Q: What does r2SCAN meta-GGA give for an ordered substitutional alloy with O occupying 1/8 of the N sites in TiN (titanium(III) nitride) (space group Fm$\bar{3}$m, #225) (neutral Ti8N7O cell of symmetry Fm-3m) (remark: good to about 1 Å³)?
A: The volume change per O atom relative to the pure host is 0.9 Å^3.